First-principles data

* amorphous MgSiO3 network, one H2O molecule, at rest in the deepest energy well of a single cell, centered 2.45 Å from the closest atom of the undisturbed matrix, with a closest contact of 1.81 Å between H and O: r2SCAN+rVV10 (remark: a learned potential made the glass; bonds of the glass change; for the intact gas, which may also react with the glass) maximum guest harmonic frequency in the frozen-host approximation 3510 cm-1, 2nd highest harmonic normal-mode frequency of the gas species with the glass network fixed 3350 cm-1, harmonic wavenumber ν̃ of the 3rd highest guest mode in a rigid glass matrix 1670 cm-1, 4th highest harmonic eigenfrequency of the guest with the glass immobilised 830 cm-1, 5th highest harmonic eigenfrequency of the guest with the glass immobilised 750 cm-1, 6th highest harmonic eigenfrequency of the guest with the glass immobilised 620 cm-1
* borosilicate glass with four B to 15 Si (modelled as Si30B8O72), one HF molecule, at one cell's lowest site, centred 2.59 Å from the nearest atom of the undisturbed glass, closest contact H to O 1.69 Å, at rest: r2SCAN+rVV10 (remark: the glass is a bond-switching model) maximum guest harmonic frequency in the frozen-host approximation 3500 cm-1, 2nd highest harmonic normal-mode frequency of the gas species with the glass network fixed 780 cm-1, harmonic wavenumber ν̃ of the 3rd highest guest mode in a rigid glass matrix 650 cm-1, 4th highest harmonic eigenfrequency of the guest with the glass immobilised 190 cm-1, 5th highest harmonic eigenfrequency of the guest with the glass immobilised 160 cm-1, 6th highest harmonic eigenfrequency of the guest with the glass immobilised 60 cm-1
* amorphous SnO2 network, one Ne atom, at rest in the deepest energy well of a single cell, centered 2.7 Å from the closest atom of the undisturbed matrix, with a closest contact of 2.73 Å between Ne and O: r2SCAN+rVV10 (remark: a learned potential made the glass) maximum guest harmonic frequency in the frozen-host approximation 150 cm-1, 2nd highest harmonic normal-mode frequency of the gas species with the glass network fixed 80 cm-1, harmonic wavenumber ν̃ of the 3rd highest guest mode in a rigid glass matrix 40 cm-1
* amorphous GeO2 network, one N2 molecule, at one cell's bottleneck, in a ring of 11 Ge and 11 O atoms, centred 1.72 Å from the nearest atom of the undisturbed glass, closest contact N to O 2.57 Å, at the transition state: r2SCAN+rVV10 (remark: a learned potential made the glass; the top is approximate, as no saddle converged) maximum guest harmonic frequency in the frozen-host approximation 2470 cm-1, 2nd highest harmonic normal-mode frequency of the gas species with the glass network fixed 270 cm-1, harmonic wavenumber ν̃ of the 3rd highest guest mode in a rigid glass matrix 230 cm-1, 4th highest harmonic eigenfrequency of the guest with the glass immobilised 220 cm-1, 5th highest harmonic eigenfrequency of the guest with the glass immobilised 160 cm-1
* amorphous SiOₓ with x = 1.75 (modelled as Si40O70), one triplet O2 molecule, at one cell's bottleneck, in a ring of 7 Si and 7 O atoms, centred 1.9 Å from the nearest atom of the undisturbed glass, closest contact O to O 2.48 Å, at the transition state: r2SCAN+rVV10 (remark: the glass is a bond-switching model; the search can miss sites where the gas takes an electron or reacts) maximum guest harmonic frequency in the frozen-host approximation 1610 cm-1, 2nd highest harmonic normal-mode frequency of the gas species with the glass network fixed 290 cm-1, harmonic wavenumber ν̃ of the 3rd highest guest mode in a rigid glass matrix 250 cm-1, 4th highest harmonic eigenfrequency of the guest with the glass immobilised 170 cm-1, 5th highest harmonic eigenfrequency of the guest with the glass immobilised 160 cm-1
* amorphous GeSe2 network, one CH4 molecule, at rest in the deepest energy well of a single cell, centered 3.45 Å from the closest atom of the undisturbed matrix, with a closest contact of 2.98 Å between H and Se: r2SCAN+rVV10 (remark: a learned potential made the glass) 7th highest harmonic eigenfrequency of the guest with the glass immobilised 1310 cm-1, 8th highest harmonic eigenfrequency of the guest with the glass immobilised 1300 cm-1, 9th highest harmonic eigenfrequency of the guest with the glass immobilised 1300 cm-1, 10th highest harmonic eigenfrequency of the guest with the glass immobilised 210 cm-1, 11th highest harmonic eigenfrequency of the guest with the glass immobilised 170 cm-1, 12th highest harmonic eigenfrequency of the guest with the glass immobilised 130 cm-1
* amorphous H12Si108 (a-Si:H, 10 at.% H), one CH4 molecule, at one cell's bottleneck, in a ring of 10 Si atoms, centred 2.05 Å from the nearest atom of the undisturbed glass, closest contact H to Si 1.78 Å, at the transition state: r2SCAN+rVV10 (remark: a learned potential made the glass; bonds of the glass change; a lower path may be missing) maximum guest harmonic frequency in the frozen-host approximation 3150 cm-1, 2nd highest harmonic normal-mode frequency of the gas species with the glass network fixed 3130 cm-1, harmonic wavenumber ν̃ of the 3rd highest guest mode in a rigid glass matrix 2980 cm-1, 4th highest harmonic eigenfrequency of the guest with the glass immobilised 2580 cm-1, 5th highest harmonic eigenfrequency of the guest with the glass immobilised 1510 cm-1, 6th highest harmonic eigenfrequency of the guest with the glass immobilised 1420 cm-1
* amorphous GeS2 network, one CH4 molecule, at the transition state in the bottleneck of one simulation cell, centered 2.3 Å from the nearest atom of the unperturbed glass, shortest contact H···S 2.63 Å: r2SCAN+rVV10 (remark: a learned potential made the glass; the top is approximate, as no saddle converged) 7th highest harmonic eigenfrequency of the guest with the glass immobilised 1320 cm-1, 8th highest harmonic eigenfrequency of the guest with the glass immobilised 1310 cm-1, 9th highest harmonic eigenfrequency of the guest with the glass immobilised 1290 cm-1, 10th highest harmonic eigenfrequency of the guest with the glass immobilised 460 cm-1, 11th highest harmonic eigenfrequency of the guest with the glass immobilised 280 cm-1, 12th highest harmonic eigenfrequency of the guest with the glass immobilised 220 cm-1